r²SCAN gives α-niobium(IV) oxide (I4_1/a) (6 GPa) a theoretical Eg^dir of 0.782 eV.